Formula	Space group	Case	Functional	Remark	Result
WMoSn₂O₁₀	Pm, monoclinic	-	GGA-PBEsol	-	ΔE_f -1.66 eV per atom
Ga₃Hf₅	P6₃/mcm, hexagonal	neutral hafnium-site vacancy (15-fold site), 32-atom cell	GGA-PBEsol	-	mean outward relaxation of the nearest neighbours around the defect -0.017 Å; maximum host-atom displacement 0.360 Å
Al₂InSrAs	P3m1, trigonal	lead on the arsenic site, 1 in 6	optB86b-vdW	doubtful: it includes the strain energy of another functional's geometry	ΔE_sub 1.04 eV
Pt3PdSi4	P21/m	-	GGA-PBEsol	-	a 5.573 Å; b 3.569 Å; c-axis length 11.91 Å; D_calc 11.27 g/cm³; average nearest-neighbor distance 2.425 Å; lattice angle β of the conventional cell 90.08 deg
beta-Pt₂Si	-	-	DFT-LDA	-	D(E) averaged from about 0.2 eV below to about 0.2 eV above E_F 0.212 states/eV per atom
Pt₃Se₅S	R3, rhombohedral	two-dimensional structure, 1 layer	PBE+D3(BJ)	-	energy of cleavage 0.64 J/m^2
HfLa₂BaO₆	P2₁/c, monoclinic	-	GGA-PBEsol	-	volume per atom 16.2 Å³ per atom
GaInS₂	P3m1, trigonal	two-dimensional structure, 1 layer	r2SCAN+D3(BJ)	doubtful	E_vac − E_VBM 6.46 eV